Calculated properties

compound  symmetry  method  result
Y2Ni4ZnSn3  P-4m2  r2SCAN  atomic volume 18.3 Å³ per atom
Er2FeSi2  C2/m  r2SCAN  imaginary part of the interband dielectric function at 0.5 eV 40; imaginary part of the interband dielectric function at 0.75 eV 31; imaginary part of the interband dielectric function at 1 eV 28; imaginary part of the interband dielectric function at 1.25 eV 27; imaginary part of the interband dielectric function at 1.5 eV 21; imaginary part of the interband dielectric function at 2 eV 18
LiLu(CO3)2  R-3  r2SCAN  electron band mass 1.10 m_0
Ca4Pt3Ag  Pmm2  r2SCAN  hyperbolic bandwidth 0.00 eV; average interband contribution to Im(ε) in the 800–2500 nm range 15
Y2RuPdC  P4/mmm  r2SCAN  4d orbital population per Y atom (occupied states) 1.9; normalized first moment of the occupied Y 4d projected density of states about EF -2.33 eV; 4d orbital population per Ru atom (occupied states) 7.1; normalized first moment of the occupied Ru 4d projected density of states about EF -2.43 eV; 4d orbital population per Pd atom (occupied states) 9.3; normalized first moment of the occupied Pd 4d projected density of states about EF -2.79 eV
Sc3Mg2Al  P4/mmm  r2SCAN  ρ × λ (worst axis) 27.9 ×10⁻¹⁶ Ω m²; spin polarization of the current -7 %
Sc8P3Te3Se  R-3m  r2SCAN  DOS at EF with SOC 0.46 per eV per atom
Mn2Ta2O7  C2/m  r2SCAN+U  enthalpy of formation -2.76 eV per atom
KSbO3  R-3  r2SCAN  second-order elastic constant C11 182 GPa; second-order elastic constant C12 85.3 GPa; second-order elastic constant C13 29.6 GPa; second-order elastic constant C33 96.5 GPa; second-order elastic constant C44 25.7 GPa; second-order elastic constant C14 5.4 GPa
CePa4O10  I4/mmm  r2SCAN  average Bader volume of Ce 16.6 Å^3; average Bader volume of Pa 16.0 Å^3; average Bader volume of O 12.3 Å^3
Tl2UI2Br4  C2/m  r2SCAN+U  computed smallest direct band-gap energy Eg,dir 1.57 eV; computed band gap with SOC 1.41 eV
perovskite SrNbO2N  -  r2SCAN shifted to the HSE06 gap  refractive index for 589 nm light polarised normal to the c axis 2.40; n (E ∥ c, λ = 589 nm) 4.47
Ba5In4Ga  P4/mmm  r2SCAN  DOS at the Fermi level 0.071 per eV per atom
LaAg5S4  C2/m  r2SCAN  electron band mass 0.17 m_0
KFe(CO)3(CN)3  R-3  r2SCAN+rVV10  mean Bader charge on potassium atoms 0.88 e; mean Bader charge on iron atoms 1.04 e; mean Bader charge on carbon atoms 0.98 e; mean Bader charge on oxygen atoms -1.18 e; mean Bader charge on nitrogen atoms -1.42 e
NaEuRhH6  F-43m  HSE06  computed band-gap energy 1.49 eV